Crystal & Symmetry & Case & Method & Remark & Result \\
\hline
MgAg$_{2}$GeSe$_{4}$(100) & I$\bar{4}$, no. 82 & 14.8 Å thick & HSE06 & doubtful: it includes the strain energy of another functional's geometry & surface energy 0.5 J/m² \\
GeSb2Te4 & R3m & Cu substituting for Ge, 1 in 4 & optB88-vdW & - & calculated widest gap near the Fermi level 0.416 eV; calculated gap between filled and empty levels 0.000 eV \\
La2RhSe & R-3m & (11-20) surface, 4.1 Å film & HSE06 & - & density of states within about 0.2 eV of the Fermi level 0.474 states/eV per atom \\
BaSrRu$_{2}$Ir$_{2}$O$_{12}$ & C2, no. 5 & - & MACE-MPA-0 (machine-learned potential) & - & volume 15 Å³ per atom \\
Y$_{8}$P$_{3}$Te$_{4}$Se & R$\bar{3}$m, no. 166 & - & HSE06 & - & density of states within about 0.4 eV of the Fermi level 0.310 states/eV per atom \\
KCuH$_{2}$ & I$\bar{4}$2d, no. 122 & neutral Cu-site vacancy, relative to the pure elements, supercell of 32 atoms & WC & doubtful: it includes the strain energy of another functional's geometry & formation energy 1.3 eV \\
NbCu2Zn3 & P4/mmm & Cd substituting for Zn (14-fold site), 1 in 12 & r²SCAN & - & substitution energy 0.5 eV \\
BaTeSe$_{2}$ & C2/c, no. 15 & - & HSE12 & - & calculated band gap 1.2 eV \\